BaTi(PO4)2 in P-3m1
functional: r²SCAN
bulk modulus B: 80 GPa

Te2SeO7 in Pmn2_1
functional: r²SCAN
cell volume per atom: 15.7 Å³/atom

clinobarylite (BaBe2Si2O7)
functional: HSE
calculated band gap Eg: 7.64 eV

KBa2Ga2F11 in I4/mmm
functional: HSE
calculated band gap Eg: 8.67 eV